Calculated properties

Formula; Space group; System; Theory; Remark; Result
Li8InGa7Te16; P-4, No. 81; -; Meep, on r2SCAN+rVV10 with the gap of HSE06; -; pass-axis transmittance of the wire grid at 248 nm 41 %
Na3TaNb2O6; P-6m2, No. 187; temperature: 300; DFT-r2SCAN; -; "LTC in the direction of easiest heat flow at 300 K from the phonon Boltzmann equation at the r2SCAN level 40.53 W/(m K); Tr(κL)/3 of the isotopically pure material at 300 K (BTE, r2SCAN functional) 28.36 W/(m K); 4ph scattering rate Γ_4ph normalised by the total rate for heat-carrying modes at 300 K (BTE with r2SCAN force constants) 6.5 %; Λ at κ_cum/κL = 0.5 (r2SCAN phonon BTE, 300 K) 47.1 nm; lattice contribution to the thermal conductivity along a at 300 K (Boltzmann transport, r2SCAN functional) 40.53 W/(m K); b-axis lattice thermal conductivity at 300 K from the Boltzmann transport equation with r2SCAN 40.53 W/(m K)"
MoSi2-type Hf2Cu; I4/mmm; spin-orbit: if heavy; the Boltzmann equation for a metal (on r2SCAN's electron-phonon coupling, with PBEsol's spin-orbit correction); -; "phonon contribution to the electrical resistivity at 300 K 35.65 micro-ohm cm; phonon-limited resistivity at 300 K along the most conductive direction (r2SCAN, with any spin-orbit correction) 30.73 micro-ohm cm; maximum-to-minimum directional resistivity ratio from r2SCAN with any spin-orbit coupling correction 1.71; r2SCAN electron mean free path at 300 K, including any spin-orbit correction 6.8 nm; τ_Drude (300 K, r2SCAN, SOC-corrected where applicable) 12.9 fs; line resistivity at 8 nm linewidth and 300 K (square cross-section, r2SCAN with any spin-orbit coupling correction) 50.5 micro-ohm cm"
Co3RuB5; I41/amd, No. 141; -; DFT-r2SCAN; -; atomic volume 7.9 Å3/atom
Hf4Ta3Mo4Os; R3m, No. 160; -; DFT-r2SCAN; -; total magnetic moment per atom 0.00 μB/atom
LaCuO2; R-3m, No. 166; temperature: 300, grain: 50; Boltzmann equation in PET-MAD, on a structure that the potential relaxed and DFT didn't; -; "average lattice thermal conductivity at 300 K from the Boltzmann transport equation with a machine-learned potential 14.52 W/(m K); largest eigenvalue of the κl tensor at 300 K (MLIP + BTE) 15.14 W/(m K); MLIP-BTE phonon thermal conductivity at 300 K, minimised over all directions 14.20 W/(m K); lattice thermal conductivity anisotropy ratio κ_max/κ_min at 300 K (BTE, machine-learned potential) 1.07; κL,avg (300 K, isotopically pure, BTE, MLIP) 14.57 W/(m K); mean ratio of phonon linewidth to phonon frequency at 300 K from the Boltzmann equation with MLIP force constants 2.63 %"
Zn2InAsSe2; P3m1, No. 156; -; r2SCAN+rVV10; -; calculated direct band gap 0.70 eV
ordered SnTe0.2S0.8; Cmc21, No. 36; temperature: 600, bands: hse06, carriers: holes, doping: 19; AMSET without the carriers' screening of phonons (r2SCAN's bands fitted to HSE06's, with spin-orbit coupling); -; "μp at 600 K from AMSET 19 cm²/Vs; second-best-axis μp at 600 K computed with AMSET 19 cm²/Vs; polar optical phonon (POP) fraction of intrinsic hole scattering at 600 K 84 %; inverse hole lifetime due to polar phonons in the impurity-free crystal at 600 K 123.9 per ps; AMSET-calculated mobility at 600 K for a hole concentration of 10¹⁹ cm⁻³ 17 cm²/Vs; σ (p = 10¹⁹ cm⁻³, 600 K, AMSET) 28 S/cm"
NaGa3N3H; P3m1; (10-10) surface; DFT-r2SCAN; perhaps lowered by a distortion; γ_surf 1.70 J m⁻²
Th4Ru7As6; Im-3m, No. 229; -; DFT-PBEsol; -; heat of formation -0.83 eV/atom
YAB (YAl3(BO3)4); R32, No. 155; -; r2SCAN+rVV10; -; bulk modulus 209 GPa
La3Mg2; I4/mmm, No. 139; -; DFT-r2SCAN; -; heat of formation -0.10 eV/atom